{"formula": "MoCl4* dissociation to MoCl3* and Cl* on the Mo/N termination of β-Mo2N(001)", "xc": "harmonic transition-state theory on r2SCAN+rVV10//rev-vdW-DF2", "remark": "the same calculation in rev-vdW-DF2 missed its lab check on barriers; may include the slab's own magnetism; it probably has a faster way to split", "log10 kf(200 °C) in s⁻¹": 3.0, "log10 kf(300 °C) in s⁻¹": 4.7, "log10 kf(400 °C) in s⁻¹": 5.9}
{"formula": "H-transfer step from adsorbed CH3O to the Pt(111) surface, CH3O* → HCHO* + H*", "xc": "harmonic transition-state theory on rev-vdW-DF2", "remark": "this method missed its lab check on barriers", "log10 kf(200 °C) in s⁻¹": 11.8, "log10 kf(300 °C) in s⁻¹": 12.0, "log10 kf(400 °C) in s⁻¹": 12.1, "log₁₀(k_−1/s⁻¹), reverse step, per site with θ = 1 for each reacting adsorbate, T = 300 °C": 7.9}
{"formula": "reaction Ti(N(CH3)2)(NH2)(Cp)* → Ti(HN(CH3)2)Cp(NH)* on N/Ti-terminated TiN(100)", "xc": "harmonic transition-state theory on r2SCAN+rVV10//rev-vdW-DF2", "remark": "the same calculation in rev-vdW-DF2 missed its lab check on barriers; further bonds break past the saddle", "log10 kf(200 °C) in s⁻¹": -4.5, "log10 kf(300 °C) in s⁻¹": -1.4, "log10 kf(400 °C) in s⁻¹": 0.8, "log₁₀ of the backward rate constant kb (s⁻¹) at 300 °C": 9.0}
{"formula": "reaction SiH* → H* + Si* on Si-terminated hexagonal MoSi2(10-11)", "xc": "harmonic transition-state theory on RPBE//rev-vdW-DF2", "log10 kf(200 °C) in s⁻¹": 6.9, "log10 kf(300 °C) in s⁻¹": 8.0, "log10 kf(400 °C) in s⁻¹": 8.8, "log₁₀(k_−1/s⁻¹), reverse step, per site with θ = 1 for each reacting adsorbate, T = 300 °C": 6.9}
{"formula": "reaction MoCp2* + O* → Mo(cyclo[CCHCHCHCH])(Cp)* + OH* on Mo(321)", "xc": "harmonic transition-state theory on RPBE//rev-vdW-DF2", "remark": "the barrier may be far too high, as the path may not begin at the reactant's lowest pose", "log10(kf/s⁻¹) at 200 °C, per site at unit coverages": -4.6, "log10(kf/s⁻¹) at 300 °C, per site at unit coverages": -1.6, "log10(kf/s⁻¹) at 400 °C, per site at unit coverages": 0.5, "log₁₀(k_−1/s⁻¹), reverse step, per site with θ = 1 for each reacting adsorbate, T = 300 °C": -4.8}
{"formula": "reaction Rh(cod)(Cp)* + O* → Rh(cyclo[CH2CH2CHCHCH2CHCHCH])(Cp)* + OH* on Rh(211)", "case": "cod: 1,5-cyclooctadiene", "xc": "harmonic transition-state theory on r2SCAN+rVV10//rev-vdW-DF2", "remark": "the same calculation in rev-vdW-DF2 missed its lab check on barriers; the slab's lower magnetic state isn't used", "log10(kf/s⁻¹) at 200 °C, per site at unit coverages": 0.8, "log10(kf/s⁻¹) at 300 °C, per site at unit coverages": 2.9, "log10(kf/s⁻¹) at 400 °C, per site at unit coverages": 4.5, "log₁₀(k_−1/s⁻¹), reverse step, per site with θ = 1 for each reacting adsorbate, T = 300 °C": -9.9}
{"formula": "reaction TaNI* + H* → TaN* + HI* on N-terminated ε-TaN(10-11)", "xc": "harmonic transition-state theory on r2SCAN+rVV10//rev-vdW-DF2", "remark": "the same calculation in rev-vdW-DF2 missed its lab check on barriers; may include the slab's own magnetism; only an estimate, as no saddle converged", "log10(kf/s⁻¹) at 200 °C, per site at unit coverages": -16.2, "log10(kf/s⁻¹) at 300 °C, per site at unit coverages": -11.2, "log10(kf/s⁻¹) at 400 °C, per site at unit coverages": -7.8, "log₁₀(k_−1/s⁻¹), reverse step, per site with θ = 1 for each reacting adsorbate, T = 300 °C": 11.2}
{"formula": "reaction Ni(CH3N(CH2)CH2CH(CH3)O)* → Ni* + CH3N(CH2)CH2CH(CH3)O* on Ni-terminated δ-Ni2Si(100) (axes b < a < c)", "xc": "harmonic transition-state theory on rev-vdW-DF2", "remark": "this method missed its lab check on barriers; the barrier may be too low, as DFT didn't follow the whole path; DFT didn't follow the whole path", "log10 kf(200 °C) in s⁻¹": 3.9, "log10 kf(300 °C) in s⁻¹": 5.5, "log10 kf(400 °C) in s⁻¹": 6.6, "log₁₀(k_−1/s⁻¹), reverse step, per site with θ = 1 for each reacting adsorbate, T = 300 °C": 3.8}
{"formula": "the reaction AlBr* + H* → Al* + HBr* on Al/Sc-terminated Al3Sc(111)", "xc": "harmonic transition-state theory on optB88-vdW//rev-vdW-DF2", "remark": "the same calculation in rev-vdW-DF2 missed its lab check on barriers; only an estimate, as no saddle converged", "log10(kf/s⁻¹) at 200 °C, per site at unit coverages": -5.0, "log10(kf/s⁻¹) at 300 °C, per site at unit coverages": -1.5, "log10(kf/s⁻¹) at 400 °C, per site at unit coverages": 0.9}
{"formula": "reaction IrCp(CO)2* + O* → Ir(CO)2* + cyclo[CH(O)CHCHCHCH]* on Ir(111)", "xc": "harmonic transition-state theory on optB88-vdW//rev-vdW-DF2", "remark": "the same calculation in rev-vdW-DF2 missed its lab check on barriers; the saddle is only one stage's, and another may be higher; DFT didn't follow the whole path", "log10(kf/s⁻¹) at 200 °C, per site at unit coverages": -1.0, "log10(kf/s⁻¹) at 300 °C, per site at unit coverages": 1.5, "log10(kf/s⁻¹) at 400 °C, per site at unit coverages": 3.4, "log₁₀(k_−1/s⁻¹), reverse step, per site with θ = 1 for each reacting adsorbate, T = 300 °C": 2.8}
{"formula": "reaction Ru(tmm)(CO)3* → Ru(CO)3* + tmm* on Ru(0001) precovered with 10.1 O per nm²", "case": "1.59 nm² cell, tmm: trimethylenemethane", "xc": "harmonic transition-state theory on RPBE//rev-vdW-DF2", "remark": "the barrier may be far too high, as the path may not begin at the reactant's lowest pose; DFT didn't follow the whole path; may be too fast, as any rise to the separated fragments isn't counted; the reactant is unbound in this method, so this means little", "log10 kf(200 °C) in s⁻¹": -4.1, "log10 kf(300 °C) in s⁻¹": -1.0, "log10 kf(400 °C) in s⁻¹": 1.2}
{"formula": "the reaction Ni(CH3CH(CH3)NCHCHNC(CH3)CH3)* → Ni* + CH3CH(CH3)NCHCHNC(CH3)CH3* on Ni/Si-terminated NiSi(111)", "xc": "harmonic transition-state theory on r2SCAN+rVV10//rev-vdW-DF2", "remark": "the same calculation in rev-vdW-DF2 missed its lab check on barriers; the saddle has no imaginary mode on a rigid slab; the barrier may be far too high, as the path may not begin at the reactant's lowest pose", "log10 kf(200 °C) in s⁻¹": 2.5, "log10 kf(300 °C) in s⁻¹": 4.3, "log10 kf(400 °C) in s⁻¹": 5.6}
{"formula": "the reaction Mo(cyclo[CCHCHCHCH])(Cp)* → Mo(Cp)* + cyclo[CCHCHCHCH]* on Si-terminated Mo3Si(110)", "xc": "harmonic transition-state theory on r2SCAN+rVV10//rev-vdW-DF2", "remark": "the same calculation in rev-vdW-DF2 missed its lab check on barriers", "log10 kf(200 °C) in s⁻¹": 2.3, "log10 kf(300 °C) in s⁻¹": 4.2, "log10 kf(400 °C) in s⁻¹": 5.6, "log₁₀(k_−1/s⁻¹), reverse step, per site with θ = 1 for each reacting adsorbate, T = 300 °C": 1.7}
{"formula": "TaH2* + H* → TaH* + H2* on Si-terminated TaSi2(10-12)", "xc": "harmonic transition-state theory on optB88-vdW//rev-vdW-DF2", "remark": "the same calculation in rev-vdW-DF2 missed its lab check on barriers; the surface itself rearranges", "log10(kf/s⁻¹) at 200 °C, per site at unit coverages": 1.6, "log10(kf/s⁻¹) at 300 °C, per site at unit coverages": 3.8, "log10(kf/s⁻¹) at 400 °C, per site at unit coverages": 5.4, "log₁₀(k_−1/s⁻¹), reverse step, per site with θ = 1 for each reacting adsorbate, T = 300 °C": 7.2}
{"formula": "the reaction CH* + O* → OH* + C* on Co(0001)", "xc": "harmonic transition-state theory on optB88-vdW//rev-vdW-DF2", "remark": "the same calculation in rev-vdW-DF2 missed its lab check on barriers", "log10(kf/s⁻¹) at 200 °C, per site at unit coverages": -3.8, "log10(kf/s⁻¹) at 300 °C, per site at unit coverages": -0.8, "log10(kf/s⁻¹) at 400 °C, per site at unit coverages": 1.3, "log₁₀(k_−1/s⁻¹), reverse step, per site with θ = 1 for each reacting adsorbate, T = 300 °C": 4.6}
{"formula": "dissociation of adsorbed WI3 into WI2* and I* on Si-terminated t-WSi2(112) (tetragonal)", "xc": "harmonic transition-state theory on RPBE//rev-vdW-DF2", "log10 kf(200 °C) in s⁻¹": 12.3, "log10 kf(300 °C) in s⁻¹": 12.3, "log10 kf(400 °C) in s⁻¹": 12.3, "log₁₀(k_−1/s⁻¹), reverse step, per site with θ = 1 for each reacting adsorbate, T = 300 °C": 9.0}
{"formula": "F-transfer step from adsorbed WF2 to the W(110) surface, WF2* → WF* + F*", "xc": "harmonic transition-state theory on r2SCAN+rVV10//rev-vdW-DF2", "remark": "the same calculation in rev-vdW-DF2 missed its lab check on barriers", "log10 kf(200 °C) in s⁻¹": 5.0, "log10 kf(300 °C) in s⁻¹": 6.5, "log10 kf(400 °C) in s⁻¹": 7.5, "log₁₀(k_−1/s⁻¹), reverse step, per site with θ = 1 for each reacting adsorbate, T = 300 °C": 7.6}
{"formula": "AlH3Cl(ads) → AlH2Cl(ads) + H(ads) on RhAl(110) with mixed Al/Rh termination", "xc": "harmonic transition-state theory on RPBE//rev-vdW-DF2", "log10 kf(200 °C) in s⁻¹": 12.7, "log10 kf(300 °C) in s⁻¹": 12.8, "log10 kf(400 °C) in s⁻¹": 12.8, "log₁₀(k_−1/s⁻¹), reverse step, per site with θ = 1 for each reacting adsorbate, T = 300 °C": 6.7}
{"formula": "the reaction Ta(CH3)3Cl2* + AlH(CH3)2* → Ta(CH3)3Cl* + AlH(CH3)2Cl* on Al-terminated Al3Ta(110)", "xc": "harmonic transition-state theory on optB88-vdW//rev-vdW-DF2", "remark": "the same calculation in rev-vdW-DF2 missed its lab check on barriers; an adsorbed state has a lower form, perhaps behind a barrier; DFT didn't follow the whole path", "log10(kf/s⁻¹) at 200 °C, per site at unit coverages": 7.0, "log10(kf/s⁻¹) at 300 °C, per site at unit coverages": 8.0, "log10(kf/s⁻¹) at 400 °C, per site at unit coverages": 8.7}
{"formula": "SiF4* -> SiF3* + F* on IrSi(011) with Si termination, in the b < a < c setting", "xc": "harmonic transition-state theory on r2SCAN+rVV10//rev-vdW-DF2", "remark": "the same calculation in rev-vdW-DF2 missed its lab check on barriers", "log10 kf(200 °C) in s⁻¹": 6.5, "log10 kf(300 °C) in s⁻¹": 7.4, "log10 kf(400 °C) in s⁻¹": 8.1, "log₁₀(k_−1/s⁻¹), reverse step, per site with θ = 1 for each reacting adsorbate, T = 300 °C": -5.1, "log10 of the reactive sticking coefficient at 300 °C": -4.8}
{"formula": "CH2NH* → CHNH* + H* on the Sc/Si-terminated ScSi(010) surface (lattice constants c < a < b)", "xc": "harmonic transition-state theory on RPBE//rev-vdW-DF2", "log10 kf(200 °C) in s⁻¹": 5.9, "log10 kf(300 °C) in s⁻¹": 7.2, "log10 kf(400 °C) in s⁻¹": 8.1, "log₁₀(k_−1/s⁻¹), reverse step, per site with θ = 1 for each reacting adsorbate, T = 300 °C": 8.1, "log10 of the reactive sticking coefficient at 300 °C": -0.1}
{"formula": "the reaction Al(CH2CHCH2)Cl* → AlCl* + CH2CHCH2* on Al/Ni-terminated NiAl(110)", "xc": "harmonic transition-state theory on r2SCAN+rVV10//rev-vdW-DF2", "remark": "the same calculation in rev-vdW-DF2 missed its lab check on barriers; the saddle has no imaginary mode on a rigid slab", "log10 kf(200 °C) in s⁻¹": 9.9, "log10 kf(300 °C) in s⁻¹": 10.2, "log10 kf(400 °C) in s⁻¹": 10.4, "log₁₀(k_−1/s⁻¹), reverse step, per site with θ = 1 for each reacting adsorbate, T = 300 °C": 11.5}
{"formula": "the reaction CuCl* + Si* → Cu* + SiCl* on Cu(111)", "xc": "harmonic transition-state theory on optB88-vdW//rev-vdW-DF2", "remark": "the same calculation in rev-vdW-DF2 missed its lab check on barriers; the saddle is only one stage's, and another may be higher; a lower minimum lies just before the saddle; DFT didn't follow the whole path", "log10(kf/s⁻¹) at 200 °C, per site at unit coverages": 13.0, "log10(kf/s⁻¹) at 300 °C, per site at unit coverages": 13.1, "log10(kf/s⁻¹) at 400 °C, per site at unit coverages": 13.1}
{"formula": "Hf(NH)I3(ad) → Hf(HI)NI2(ad) on HfN(100) (Hf/N-terminated)", "xc": "harmonic transition-state theory on optB88-vdW//rev-vdW-DF2", "remark": "the same calculation in rev-vdW-DF2 missed its lab check on barriers; the program warned about an electronic state", "log10 kf(200 °C) in s⁻¹": -20.1, "log10 kf(300 °C) in s⁻¹": -14.2, "log10 kf(400 °C) in s⁻¹": -10.0, "log₁₀ of the backward rate constant kb (s⁻¹) at 300 °C": 11.2}